Simulation summary

compound  symmetry  system  functional  remark  specific surface energy [J/m^2]
NiTi  P21/m  (010) surface, 9.9 Å film  EAM (force field)  -  1.63
Al2AgNi  R3m, No. 160  (11-20) face, thickness t = 8.6 Å  r²SCAN  doubtful: it includes the strain energy of another functional's geometry  1.21